Formula	Symmetry	Method	Magnetization M [Bohr magnetons per atom]
LiBi2SbO6	R3	r²SCANh	0.0
cubic RuNiSr2O6	Fm-3m, #225	r²SCAN	0.4
Cs3Fe3O4(SeO4)2	C2	PBE	0.0
rhombohedral Sn3CaI8	R-3m, #166	r²SCAN+rVV10	0.0
UGeTe	I4/mmm	r²SCAN	0.0
orthorhombic Ce4B2Cl5	Immm, #71	r²SCAN	0.0
monoclinic AuLaN	C2/m, #12	r²SCAN+rVV10	0.0
monoclinic Rh2BaGe2	P21/c, #14	r²SCAN	0.0